Computed values

Crystal; Space group; Case; Theory; Remark; Result
amorphous oxide with a metal composition of In:Ga:Zn = 2:1:3; -; "Zn atom (bonded to 4 O; to 5 O without the defect; 2.25 Å from the defect) at interstitial H (charge +1; as a hydroxyl; nearest metals Zn at 2.3 Å, Zn at 2.3 Å, Zn at 2.7 Å, Zn at 2.7 Å and Ga at 2.8 Å)"; r²SCAN; "not checked against measurements; a learned potential made the glass; without the cell's charged background, about 0.2 eV higher per unit of positive charge; with the core hole its sign may differ"; "initial-state Zn 1s binding-energy shift (relative to its element's mean in the defect-free film) -0.20 eV; initial-state Zn 1s binding-energy shift (relative to the same atom without the defect) 0.34 eV"
vacant O site near the boundary between non-crystalline ZrO₂ and non-crystalline Al₂O₃; -; a-Al₂O₃ side, 3.0 Å from interface 1, site with 3 Al nearest neighbors, Fermi level at the valence band maximum of a-ZrO₂, O₂ molecule reference; HISS; "one site in one model; not checked against measurements"; "formation energy (charge +1) 2.02 eV; formation energy (charge 0) 6.70 eV"
tetragonal SrTiO3; I4/mcm; vacancy of Sr next to interstitial H, charge 0, spin 1/2, about C1 symmetry, nucleus: O with 2 Ti at 1.88 to 1.98 Å and 3 Sr at 2.61 to 2.78 Å, 2.77 Å from the atom with the most spin; PBEsol on HSE06 geometries; "this charge is never the stable one; some of the distortion may be the host's own"; "isotropic ¹⁷O hyperfine coupling a -2.94 MHz; axial ¹⁷O hyperfine coupling b (A∥ = a + 2b) -7.40 MHz; net spin on the atom (in its Voronoi cell) 0.047 electrons"
amorphous InGaZnO4 of low density (5.53 g/cm³); -; "O atom (neighbours Ga at 1.82 Å (which has 4 O), Ga at 1.86 Å (4 O), Zn at 2.02 Å (4 O); 2.41 Å from the defect) at an O vacancy (charge +2; the missing O was bonded to 3 Ga and 1 Zn; nearest metals Ga at 2.1 Å, Zn at 2.3 Å, Ga at 2.4 Å, Ga at 2.4 Å and Ga at 3.1 Å)"; r²SCAN; "such values missed their lab check; a learned potential made the glass"; "quadrupole coupling C_Q of ¹⁷O 5.57 MHz; field-gradient asymmetry η 0.58"
gaseous MoO2Cl2(NHMe2)⁻; -; doublet, anion of: dichloro(dimethylamine)dioxomolybdenum; ωB97X-D3(BJ); -; "Mo-O distance (center to ligand) 1.714 Å; shortest Mo-Cl distance (center to ligand) 2.392 Å; longest Mo-Cl distance (center to ligand) 2.410 Å; Mo-N distance 2.332 Å; Cl-Mo-Cl angle 93 degrees; smallest Cl-Mo-N angle 82 degrees"
c-Si; -; point defect Se(Si), 1 × 10²⁰ cm⁻³ defects in the +1 charge state, 1 unpaired electron each, excluding scattering by free carriers; r2SCAN + T-matrix and Boltzmann transport; "this method missed its lab check on dopants that give free carriers; leaves out scattering by the defect's spin or reorientation"; "mean phonon-defect scattering rate from the mass change alone (1 THz) 0.095 ns⁻¹; mean phonon-defect scattering rate from the mass change alone (1.5 THz) 0.58 ns⁻¹; mean phonon-defect scattering rate from the mass change alone (2 THz) 2.5 ns⁻¹; mean phonon-defect scattering rate from the mass change alone (3 THz) 56 ns⁻¹; mean phonon-defect scattering rate from the mass change alone (4 THz) 89 ns⁻¹; mean phonon-defect scattering rate from the mass change alone (6 THz) 43 ns⁻¹"
O3 adsorbed on Ge(100)-(2×1), with one Cl on each dimer atom; -; coverage 0.78 per nm², intact; r2SCAN+rVV10; "not checked against measurements; distant slab atoms move, so it may depend on the cell's size; at best metastable, as a reacted form is lower in r2SCAN+rVV10; a bond of the surface opens"; adsorption energy (negative if bound) -1.53 eV
COOH(ads) → CO₂(ads) + H(ads) on CoSi₂(110) with mixed Co/Si termination; -; -; rev-vdW-DF2; not checked against measurements; reaction energy (each species adsorbed separately) -0.08 eV
gas-phase dissociative ionization e⁻ + GaMe3(NH3) → GaMe2(NH3)⁺ + CH3 + 2 e⁻; -; -; B2GP-PLYP-D3(BJ)//ωB97X-D3(BJ); not checked against measurements; thermochemical threshold energy at 0 K 8.16 eV
alpha-Al₂O₃; R3̄c, no. 167; point defect Sb(Al), charge +1, spin 1/2, about C3 symmetry, nucleus: O with 3 Al at 1.85 to 1.97 Å and 1 Sb at 2.04 Å, 2.04 Å from the atom with the most spin, mean of 3 alike; HSE06; this charge is never the stable one; net p spin on the atom (in its PAW sphere) 0.130 electrons
polar orthorhombic (Pca21) HfO2 with Bi on 6.25% of the cation sites and compensating vacancies on 1.56% of the O sites; -; stress-free, one quasi-random Hf30Bi2O63 cell, single domain, axis 1 the long one and 3 along the polarization as counted from fluorite; PBEsol; not checked against measurements; "piezoelectric constant e33 -1.28 C/m²; piezoelectric constant e31 -1.69 C/m²; piezoelectric constant e32 -1.47 C/m²; piezoelectric constant e15 -0.29 C/m²; piezoelectric constant e24 0.62 C/m²"
gas-phase reaction NiPr₂⁻ → (CH₃)₂CHNC(CH₃)₂ + H⁻; -; parent molecule: diisopropylaminyl radical; ωB97M-V//ωB97X-D3(BJ); not checked against measurements; dissociation energy at 0 K 1.17 eV